Calculated properties

O4RuTi in Cmmm, (100) biaxial strain, ε_∥ = +3%, ε_⊥ = 0
functional: DFT (PBE)
density of states within about 0.2 eV of the Fermi level: 0.629 states/eV per atom
spin polarisation near the Fermi level: -48.28 %
largest spin moment on one atom: 0.889 μB
mean in-plane stress, positive in tension: 14.72 GPa

Co2FeNi3 in P4mm
functional: DFT-LDA
density of states within about 0.2 eV of the Fermi level: 1.184 states/eV per atom
spin polarisation near the Fermi level: -60.11 %
largest spin moment on one atom: 2.311 μB

AsCrPV in P3m1, 1.5 GPa
functional: DFT (PBEsol)
density of states within about 0.2 eV of the Fermi level: 0.537 states/eV per atom
mean Fermi velocity: 2.873 10⁵ m/s

Ga2MnTi in Cmmm, (001) biaxial strain, ε_∥ = +2.25%, ε_⊥ = 0
functional: DFT (PBEsol)
density of states within about 0.2 eV of the Fermi level: 0.701 states/eV per atom
spin polarisation near the Fermi level: 6.86 %
largest spin moment on one atom: 2.709 μB
mean in-plane stress, positive in tension: 5.331 GPa

CuGe2HfO5 in P3m1
functional: LAK
density of states within about 0.2 eV of the Fermi level: 0.184 states/eV per atom
largest spin moment on one atom: 0.058 μB

CrN2Ta in Imm2, in the TaNbN2 lattice
functional: SCAN
density of states within about 0.2 eV of the Fermi level: 0.353 states/eV per atom
mean Fermi velocity: 2.435 10⁵ m/s
spin polarisation near the Fermi level: 66.46 %
largest spin moment on one atom: 1.790 μB

BiInPt6 in P4/mmm, uniaxial strain ε = +1.5% along [001]
functional: DFT (PBE)
density of states within about 0.2 eV of the Fermi level: 0.427 states/eV per atom
energy relative to the unstrained cell: 1.083 meV/atom
uniaxial stress, positive in tension: 1.507 GPa

Hf3N5Ti2 in R-3m, uniaxial strain ε = -0.5% along [11-20]
functional: DFT (PBE)
density of states within about 0.2 eV of the Fermi level: 0.397 states/eV per atom
energy relative to the unstrained cell: 0.312 meV/atom
uniaxial stress, positive in tension: -1.901 GPa

As2PbSi in R3m
functional: revPBE+D3(BJ)
density of states within about 0.2 eV of the Fermi level: 0.160 states/eV per atom
mean Fermi velocity: 3.980 10⁵ m/s
elastic constant C11: 54.49 GPa
elastic constant C12: 3.76 GPa
elastic constant C13: 2.63 GPa
elastic constant C33: 51.72 GPa

GdPd in Cmcm, -1.5% uniaxial strain along [010], other dimensions held
functional: DFT (PBEsol)
density of states within about 0.2 eV of the Fermi level: 0.739 states/eV per atom
mean Fermi velocity: 4.372 10⁵ m/s
spin polarisation near the Fermi level: -11.30 %
largest spin moment on one atom: 6.837 μB
energy relative to the unstrained cell: 2.260 meV/atom
uniaxial stress, positive in tension: -2.116 GPa

MoS2Se2Ti, 2D slab
functional: DFT (PBE)
density of states within about 0.2 eV of the Fermi level: 0.554 states/eV per atom

HfN4Ti3 in Cmmm, sheared by +1.5% between the [100] and [010] axes
functional: DFT (PBE)
density of states within about 0.2 eV of the Fermi level: 0.416 states/eV per atom